First-principles data

At the BEEF-vdW on rescaled rev-vdW-DF2 geometries level, N in place of one Al atom 2.3 Å below the Al-terminated θ-CuAl2(001) surface (N relaxes off the site) (remark: the same calculation in rev-vdW-DF2 missed its lab check on pure metals; metastable, as a structure with a displaced host atom lies lower; reference state: metastable, as a structure with a displaced host atom lies lower) shows a ΔE_seg (this site minus the equivalent site at 4.7 Å depth) of 0.04 eV.
At the PBEsol on rescaled r²SCAN geometries (VASP) level, Cd substituting for Ga at the (111) coherent twin boundary in gallium(III) arsenide (F-43m, no. 216) (rotation-type twin, total supercell charge -1) (remark: not checked against measurements; uncertain by about 0.005 eV from the potential step across the fault) shows a dopant segregation energy at the site closest to the fault plane, taken from the side of the polar fault with the lower dopant energy, negative values meaning segregation is favored of -0.018 eV.
According to rev-vdW-DF2, Sb in place of one Si atom 0.6 Å below the Co/Si-terminated CoSi(100) surface (Sb relaxes off the site) (remark: this method missed its lab check on pure metals) has a ΔE_seg (this site minus the equivalent site at 4.4 Å depth) of -1.97 eV.
At the PBEsol on rescaled r²SCAN geometries (VASP) level, In-site As at the (111) ISF in indium(III) phosphide (F-43m, no. 216) (defect charge of 0) (remark: not checked against measurements) shows an E_seg at the site nearest the fault plane, negative for binding of -0.074 eV.
According to RPBE on r²SCAN geometries, niobium on an iridium site at an antiphase domain boundary lying on (110) in IrAl (Pm-3m, no. 221) (shift vector 1/2[1-11], laterally offset from the ideal fault structure) (remark: not checked against measurements; the guest's magnetic state differs between sites) has an E_seg at the site nearest the fault plane, negative for binding of -0.698 eV.
According to r²SCAN, Si substituting for Nb at the (112) coherent twin boundary in niobium metal (Im-3m, no. 229) (translated along the interface relative to the ideal geometry) (remark: not checked against measurements; the reference site may not be converged) has an E_seg at the site nearest the fault plane, negative for binding of -0.152 eV.
At the PBEsol on r²SCAN geometries level, Sc on In's site at the I2 stacking fault on (0001) in InN (P63mc) (charge 0) (remark: not checked against measurements) shows an E_seg at the site nearest the fault plane, negative for binding of 0.050 eV and a minimum segregation energy among sites near the fault, negative if attractive of 0.005 eV.
At the PBEsol on r²SCAN geometries level, substitutional Sc on the Ta site at a stacking fault on the (0001) plane in tantalum disilicide (P6222, no. 180) (fault vector 1/6[2-1-10]) (remark: not checked against measurements) shows an E_seg at the site nearest the fault plane, negative for binding of 0.171 eV and a minimum segregation energy among sites near the fault, negative if attractive of 0.110 eV.